First-principles data

Within HSEsol+SOC, ScBi3S6(001) surface (space group P2_1/m) (d_slab = 11.0 Å) is found to have a calculated smallest direct gap of 1.397 eV.
Within PET-MAD-S 1.6 (machine-learned potential), a tantalum dopant on a strontium site (Ta_Sr) in SrRh2B2 (space group Fddd) (1 in every 8 substituted) is found to have a substitution energy of 4.11 eV.
A neutral zirconium antisite on the iridium site (Zr_Ir) (4-fold site) in Zr2Ir3PtSi4 (space group P-4m2) (40-atom supercell, referenced to the pure elements) was studied in vdW-DF2 (remark: doubtful: it includes the strain energy of another functional's geometry), where its defect formation energy equals 2.04 eV.
TaWMo2P4 (space group P3m1) was studied in TM, where its density of states within about 0.4 eV of the Fermi level equals 0.410 states/eV per atom.
TaTi3Cu3 (space group P6mm) was studied in r2SCAN+SOC, where its energy of formation equals -0.04 eV per atom.
Within r²SCAN, scheelite-type YVO4(101) surface (d_slab = 4.6 Å) is found to have an electron affinity of 3.36 eV.
Au5Ag4In2 (space group Pbam) was studied in PBEsol, where its volume equals 18.1 Å³ per atom.
CaPtAl (space group Pbcm) was studied in MACE-MPA-0 (machine-learned potential) (remark: without LO-TO splitting), where its top optical phonon equals 328 cm⁻¹.
A neutral zirconium monovacancy (V_Zr) in Zr2Ta2WC5 (space group C2/m) (30-atom supercell) was studied in vdW-DF3-opt1, where its density of states within about 0.4 eV of the Fermi level equals 0.274 states/eV per atom.
Within r²SCAN, a two-dimensional (2D) nanosheet of Mo3Re2S7Te3 (space group Cm) (1L) is found to have a calculated band gap of 0.31 eV.
Within HSE06, Ag4SiSe4 (space group Cm) is found to have a calculated smallest direct gap of 1.414 eV.
GaNbO4(110) surface (space group I4_1md) (d_slab = 7.0 Å) was studied in HSE06, where its calculated smallest direct gap equals 4.622 eV.
CoPbO6At (space group P312) was studied in r²SCAN, where its lattice constant a equals 5.174 Å, its lattice constant c equals 5.422 Å, its density equals 7.556 g/cm³, its mean distance to the nearest neighbour equals 1.977 Å and its shortest distance between two atoms equals 1.890 Å.
Cd5ZnS6 (space group R3) was studied in PBEsol, where its calculated widest gap near the Fermi level equals 1.186 eV and its calculated gap between filled and empty levels equals 1.186 eV.
A titanium dopant on a lead site (Ti_Pb) in rocksalt PbSe (1 in every 16 substituted) was studied in PBEsol+SOC (remark: doubtful: the moment doesn't fit the electron count, so bands are partly filled on this k-mesh), where its net spin moment of the cell equals 0.923 μB, its largest spin moment on one atom equals 0.926 μB and its largest orbital moment on one atom, in size equals 0.046 μB.
Within r²SCAN, Sr2CaAsPO8 (space group R3m) is found to have a mean electron mass of 0.49 electron masses.
Within PBEsol, Pt substituting for Pd in ScPdNiSi3 (space group C2/m) (1 in 8) is found to have a density of states within about 0.4 eV of the Fermi level of 0.372 states/eV per atom.
Experiment gives CuNb2O6 (phase not stated) a band gap of 1.9 eV (powder, p-type, solution combustion synthesis, calcined at 600 C). CuNb2O6(100) surface (space group P-1) (d_slab = 7.3 Å) was studied in r²SCAN (remark: not the ground state), where its calculated band gap equals 1.06 eV.
Within r2SCAN+D3(BJ)-ATM, InGaF6(11-20) surface (space group R-3) (d_slab = 7.8 Å) is found to have an electron affinity of 5.76 eV.
LaCoBC(100) surface (space group P4/nmm) (d_slab = 9.3 Å) was studied in vdW-DF-cx, where its calculated band gap equals 0.00 eV.
Within LDA, RbO2(010) surface (space group C2/c) (d_slab = 4.5 Å) is found to have a work function of 3.53 eV.
Within PET-OMAD-S (machine-learned potential), MnP-type RhSb(001) surface (d_slab = 6.3 Å) is found to have a surface energy of 1.00 J/m².
Within r²SCAN, Sn substituting for As (site 1 of 2) in SrLaAs2O8 (space group I-4) (1 in 4) is found to have a lattice constant a of 5.303 Å, a lattice constant c of 11.93 Å, a mean distance from the doped site to its 4 nearest neighbours of 1.957 Å and a change in volume per atom of 2.790 %.
Ca3AuIn3SiGe (space group P-6) was studied in PET-MAD-S 1.6 (machine-learned potential), where its energy of formation equals -0.64 eV per atom.
Within r2SCAN+D3(BJ), the neutral niobium self-interstitial (Nb_i) in Nb3SnS6 (space group P6_322) (40-atom supercell, referenced to the pure elements) is found to have a defect formation energy of 0.75 eV.
ZrNb2CrC4 (space group R3m) was studied in PBEsol+DMFT, where its largest lasting moment of a d shell in the paramagnet equals 1.251 μB, its largest instantaneous moment of a d shell equals 2.214 μB and its mass enhancement of the quasiparticles equals 2.260.
LaSc2Al2(100) surface (space group P4/mbm) (d_slab = 4.3 Å) was studied in HSE06 (remark: doubtful: it includes the strain energy of another functional's geometry), where its surface energy equals 1.36 J/m².
Within r²SCAN, MgSeO4 (space group I-4) is found to have a lattice constant a of 5.369 Å and a lattice constant c of 7.708 Å.
Ca3SnPb2Hg3O6Cl6 (space group Cm) was studied in SCAN (remark: doubtful: it includes the strain energy of another functional's geometry), where its energy of formation equals -1.72 eV per atom.
Within PBEsol, RhCu5 (space group P4/mmm) is found to have a density of states within about 0.2 eV of the Fermi level of 0.677 states/eV per atom.
Within PBEsol, a zinc dopant on a germanium site (Zn_Ge) in La3Pt3Ge (space group P-1) (1 in every 4 substituted) is found to have a density of states within about 0.4 eV of the Fermi level of 0.727 states/eV per atom.
Within PBEsol+DMFT, FeSeS (space group P2/m) is found to have a calculated band gap of 0.46 eV.